Simulation summary

| Compound | Case | Theory | Remark | Result |
|---|---|---|---|---|
| α-cristobalite SiO2(101) with 4.9 single silanols per nm² | N atom (in C12H29HfN3; bonded to 2 C and Hf; N-C 1.46 Å, N-Hf 2.02 Å; one of 2 alike) of the adsorbed product of the step O-Hf(NEt2)3* + H → O-Hf(NEt2)2(NEtCHMe)* + H2 (earlier: Hf(NEt2)4 binds at O-H and loses NEt2 as HNEt2), coverage 0.61 per nm² | PBEsol ΔSCF on r2SCAN+rVV10 geometries | not checked against measurements; the product may have lower forms | N 1s CLS referenced to N bonded to 2 C and Hf in free Hf(NEt2)4 molecule 0.10 eV |
| monoclinic hafnium oxide | (Nᵢ + Ti_Hf) complex, charge +1, atom: N with 2 O at 1.44 to 1.48 Å, 1 Ti at 2.01 Å and 2 Hf at 2.64 to 2.94 Å, part of the defect | PBEsol ΔSCF on r2SCAN geometries | such values missed their lab check | N 1s core-level binding energy shift relative to substitutional N on the O site in charge state -1 5.44 eV |